DFT results

Formula & Space group & Case & Method & Remark & Result \\
\hline
β-CSi & - & carbon–silicon divacancy (V$_{C}$–V$_{Si}$), in its lowest form at each charge & hybrid DFT (HSE06) & not checked against measurements & relaxation volume (charge 0) -1.5 Å³; slope of the formation energy with tensile biaxial strain in the (001) plane (charge 0) 29 meV/%; slope of the formation energy with tensile strain under uniaxial stress along [110] (charge 0, minimum over orientations) -20 meV/%; slope of the formation energy with tensile strain under uniaxial stress along [110] (charge 0, maximum over orientations) 50 meV/% \\
MgO & #225 & Li replacing Mg (Li$_{Mg}$), in its lowest form at each charge & HSEsol & not checked against measurements & relaxation volume (charge -1, Fermi level at the valence band top) 0.2 Å³; relaxation volume (charge -1, Fermi level at the conduction band bottom) -10.0 Å³; slope of the formation energy with tensile biaxial strain in the (001) plane (charge -1, Fermi level at the valence band top) -2 meV/%; slope of the formation energy with tensile strain under uniaxial stress along [110] (charge -1, Fermi level at the valence band top) -1 meV/% \\
fcc Ni & - & Sn substitutional (Sn$_{Ni}$) & RPBE & this method missed its lab check & relaxation volume 9.1 Å³; slope of the formation energy with tensile biaxial strain in the (111) plane -144 meV/%; slope of the formation energy with tensile strain under uniaxial stress along [100] -29 meV/% \\
cubic Y2O3 & Ia-3 & Cl on O's site, in its lowest form at each charge & DD-r2SCAN & not checked against measurements & relaxation volume (charge 0) 13.8 Å³ \\